Crystal, Space group, System, Functional, Lattice parameter a [Å], Lattice parameter b [Å], Unit-cell edge length c [Å], "⟨dNN⟩ (dopant site, 3-fold coordination) [Å]", Relative change in mean atomic volume [%]
orthorhombic SnTi₃O₈, "Immm, orthorhombic", "nitrogen incorporated on the oxygen sublattice (site 1 of 3), 12.5% N", DFT (r2SCAN), 6.064, 6.667, 6.581, 2.064, 2.317